First-principles data

atomic Cl adsorbed on Ni/Si-terminated NiSi(111) precovered with 3.5 Cl per nm², 1.16 nm² cell / r²SCAN+rVV10//rev-vdW-DF2 (remark: the same calculation in rev-vdW-DF2 missed its lab check on clean surfaces) / adsorption energy, with more negative values meaning stronger binding -3.42 eV / change in adsorption energy relative to the clean surface (positive = weaker binding) 0.55 eV
fluorine interstitial (F_i) in a-In-Ga-Zn-O with In:Ga:Zn = 10:1:1, fluoride site at q = -1, bond lengths F–Zn 2.10 Å, F–In 2.17 and 2.35 Å, Fermi level at the CBM, relative to ½F2 / r²SCAN (remark: a learned potential made the glass; not checked against measurements; one site in one model) / defect formation energy, q = -1 -2.93 eV
Ti(CH3)Cl2 adspecies on the Al termination of Al3Ti(110) / RPBE//rev-vdW-DF2 (remark: the same calculation in rev-vdW-DF2 missed its lab check) / ΔE_form (ref. Ti(s), CH4(g), HCl(g), H2(g)) -2.38 eV
RuO4 adsorbed on TiN(111), with a full layer of O in the places of the next N, coverage 1.08 per nm², intact / r²SCAN+rVV10 (remark: not checked against measurements; an idealized termination; a bond of the surface opens) / Ead (negative values indicate attraction to the surface) -3.16 eV
Mo(N(CH3)2)2 adsorbed on Si-terminated hexagonal MoSi2(10-11) / rev-vdW-DF2 / shortest Mo–Si bond length between adsorbate and surface 2.58 Å / minimum Mo-Mo bond length between adsorbate and surface 2.59 Å / shortest N–Si bond length between adsorbate and surface 1.91 Å / longest molybdenum-nitrogen bond length in the adsorbate 2.25 Å / longest carbon-nitrogen bond length in the adsorbate 1.48 Å
gaseous isopropoxodimethylgallium (GaMe2(OiPr)), C atom (bonded to H, O and 2 C), single molecule in vacuum / r²SCAN+rVV10 / bond length d(C-H) 1.10 Å / bond length d(C-O) 1.42 Å / d(C–C) 1.52 Å
second intermediate in the aqueous cleavage of the Si-Si bond of SiF-Si at a corner of a ten-atom cage cut from silicon and capped with H, as on a (111) face (a cluster model of silicon) by HF2⁻, 3 further explicit waters, etchant at 1 mol/L, associative path; at this point: with the bond broken and a new group on the center / ωB97M-V/SMD//B3LYP-D4 / Wiberg bond order (WBO) of the silicon–silicon bond to the leaving group 0.04 / IAO atomic charge at the Si centre 1.15 e / charge of the departing Si atom in the intrinsic atomic orbital basis -0.25 e
dissociative ionization of gaseous Si2H3 to SiH2⁺ + SiH + 2e⁻ by electron impact, parent molecule: disilenyl radical / CCSD(T)//ωB97X-D3(BJ) (remark: not checked against measurements) / thermodynamic threshold (T = 0 K) 11.47 eV
B segregant at the O-terminated Ir(111)/SiO2(0001) coincidence interface (SiO2 as α-quartz), A = 0.83 nm² per solute, coincidence lattice of 13:4 surface meshes, azimuthal rotation 13.9°, SiO2 strained by -0.4% and -0.4% / r²SCAN (remark: not checked against measurements; an idealized interface, with no sites tried inside the SiO2; the partner has distorted; a lower, rearranged form isn't counted; the fracture surfaces are metastable; the bare oxygen-rich face may have a lower form) / free surface segregation energy, bulk Ir interstitial site → Ir fracture surface (negative when surface-bound) -1.39 eV
Al(acac)I2* → AlI2* + acac* on the Al/Co-terminated CoAl(110) surface, acac: acetylacetonate / rev-vdW-DF2 (remark: this method missed its lab check; the program warned about an electronic state; the barrier may be far too high, as the path may not begin at the reactant's lowest pose) / ETS − E(gas-phase reactant) -1.81 eV
reaction Ru(EtCp)(dmpd)(g) + 22/3 H2(g) → Ru(s) + 16/3 C2H4(g) + 10/3 CH4(g), dmpd: 2,4-dimethylpentadienyl / ωB97M-V with measured sublimation enthalpies (remark: this method missed its lab check) / reaction enthalpy at 298 K -1.56 eV
hydroxyl-terminated α-Al2O3(0001) at a bridging OH coverage of 15.3 nm⁻², Al atom (bonded to 2 C and Cl, and to O of the surface) of intact adsorbed AlMe2Cl, θ = 0.73 nm⁻² / HSE06 ΔSCF on r²SCAN+rVV10 geometries (remark: not checked against measurements) / Al 2p3/2 XPS chemical shift vs. gas-phase Al(CH3)2Cl (its Al bonded to 2 C and Cl) -2.96 eV